According to ωB97M-V//r2SCAN+rVV10 with a CCSD(T) cluster correction, the ligand transfer F* + Zn(CH3)2 → CH3* + ZnF(CH3), which hands CH3 to a top Si atom (originally bonded to 3 O and 1 F) on (101) surface of α-cristobalite SiO2 with 4.9 F/nm² (A = 1.63 nm² per surface cell) (remark: r2SCAN+rVV10 missed its lab check on barriers) has an E(TS) − E(adsorbed state) of 1.28 eV, an energy of the transition state relative to the isolated reactants of 0.91 eV, an energy barrier of the back reaction from the adsorbed products of 1.07 eV and a highest overall barrier between any state and a later state, with the desorption step counted of 1.28 eV.